First-principles data

r2SCAN run on triclinic NiTi2Mo14S31(001) surface [P1] finished: adsorption energy of the undissociated H2O molecule with the r²SCAN meta-GGA = -1.03 eV
PET-MAD run on hexagonal CaNb3O6(0001) surface [P6322] finished: machine learning force field (MLFF) energy of nondissociative H2 adsorption at MLFF-relaxed geometries = -0.30 eV
r2SCAN run on orthorhombic Sm12ScPd11AgSn11 [Amm2], hydrogen in an interstitial position finished: binding energy of a single interstitial H atom = 0.79 eV, lattice volume expansion due to a single hydrogen interstitial = 1.2 Å3
r2SCAN run on HgBe3Te4 [I-42m] finished: mean atomic volume = 25.4 Å³ per atom
r2SCAN run on monoclinic Mn5Ir4B24 [P2/m] (remark: the magnetic order is undecided) finished: maximum atomic magnetic moment μ_max = 0.75 μB, saturation magnetization = 0.03 T, magnitude of the spin polarization at the Fermi level = 8 %, energy gain of the FM state over the most stable alternative spin configuration = -9 meV per magnetic atom
r2SCAN run on K4Li3Tl2Ga3F18 [R-3m] finished: calculated minimum direct energy gap = 5.61 eV
r2SCAN run on rhombohedral Ti6Ru6OsAl(12-32) surface [R-3] finished: surface energy = 3.12 J/m²
the study of adsorption in HSE06 (starting from r2SCAN's structures) run on tetragonal ScHf4N5(001) surface [I4/m] finished: energy of hydrogen adsorption with the Heyd–Scuseria–Ernzerhof (HSE06) functional = -0.60 eV, energy of nitrogen adsorption with the Heyd–Scuseria–Ernzerhof (HSE06) functional = 0.54 eV, HSE06 adsorption energy difference ΔE_H* − ΔE_N* = -1.15 eV
r2SCAN run on WO3 [P-3], (0001) surface, on: cation finished: ΔE_ads(H2O) at a metal/metalloid cation site = -0.96 eV, ΔE_ads(NH3) at a metal/metalloid cation site = -1.26 eV, E_ads(H2O) − E_ads(NH3) on a metal or metalloid ion = 0.31 eV
HSE06 run on tetragonal ZnAu2SiSe4 [I-4] finished: calculated band gap = 0.84 eV
r2SCAN+rVV10 run on cubic Sr3Te2Br2 [I213] finished: rigidity modulus = 9 GPa, Young's modulus E = 23 GPa
r2SCAN run on hexagonal Ga3Mo6N4 [P-6m2] finished: magnetic moment = 0.00 μB per atom
the study of a defect (r2SCAN+rVV10, along one configuration coordinate) run on orthorhombic LuSBr [Pmmn], phosphorus substitutional on sulfur (remark: relaxed again to a c axis 14% shorter than its try's) finished: width of the acceptor-related luminescence band at room temperature = 0.43 eV, defect electron-phonon coupling strength (Huang-Rhys S) = 30.4
r2SCAN+rVV10 run on tetragonal PbCd14Te16(001) surface [P-42m] finished: surface energy = 0.30 J/m²
r2SCAN run on orthorhombic MnFe14Ga [Cmmm] finished: formation enthalpy = 0.00 eV/atom
HSEsol run on monoclinic PbIn16Se7S16 [Cm] finished: calculated band gap = 1.70 eV
r2SCAN run on trigonal Ni6Ru2Al7Si2 [P-31m] finished: rigidity modulus = 71 GPa, Young's modulus E = 189 GPa
r2SCAN run on orthorhombic HfPd4PtAu4 [Cmmm] finished: rigidity modulus = 53 GPa, Young's modulus E = 145 GPa
r2SCAN+rVV10 run on BaCO3 [R-3c], (10-14) surface finished: ionization energy = 4.85 eV
r2SCAN run on cubic NaBiTe2 [Fd-3m] finished: mean atomic volume = 32.8 Å³ per atom
a hydrogen-like model (on r2SCAN+rVV10's band mass) run on monoclinic Mg2Cd5Zn2S9 [C2], aluminum substitutional on zinc (remark: a hydrogen-like estimate) finished: donor ionisation energy (E_C − E_D) = 0.04 eV, ionisation energy of the defect's deepest level with respect to the closer band edge = 0.04 eV
r2SCAN run on rhombohedral MnTiN2 [R-3m] finished: mass density = 5.71 g/cm³, ΔE vs. competing phases = 35 meV/atom, cohesive energy E_c = 5.61 eV/atom, Fermi-level density of states = 0.41 per eV per atom
r2SCAN+rVV10 run on Rh2InGa [P4/mmm], (103) surface finished: surface energy = 1.74 J/m²
r2SCAN run on pyrochlore In2Ru2O7 (remark: the magnetic order is undecided) finished: maximum atomic magnetic moment μ_max = 1.17 μB, saturation magnetization = 0.00 T
r2SCAN run on tetragonal Ce3O [P4/nmm] finished: mass density = 8.33 g/cm³, ΔE vs. competing phases = 73 meV/atom, cohesive energy E_c = 5.16 eV/atom, Fermi-level density of states = 1.66 per eV per atom
r2SCAN run on Hf2Ti7N9 [P-31m], no spin finished: formation enthalpy = -1.91 eV/atom
r2SCAN run on hexagonal Ta2Co3Si(11-22) surface [P63/mmc] finished: surface energy = 2.77 J/m²
r2SCAN+rVV10 run on rhombohedral Tl3AsSe3(11-20) surface [R3m] finished: surface energy = 0.19 J/m²
r2SCAN+rVV10 run on KNi3In4 [R-3m] finished: mass density = 6.62 g/cm³, ΔE vs. competing phases = 10 meV/atom, cohesive energy E_c = 3.49 eV/atom, Fermi-level density of states = 0.62 per eV per atom
r2SCAN run on orthorhombic Pd13Be11Al2 [Cmmm] finished: mean atomic volume = 11.6 Å³ per atom
r2SCAN run on Na10TaGaP6 [Pc] finished: bulk modulus K = 34 GPa
r2SCAN run on Sr2La2Mg2TaSbO12 [R3], (10-11) surface (remark: may be polar) finished: surface energy = 1.46 J/m²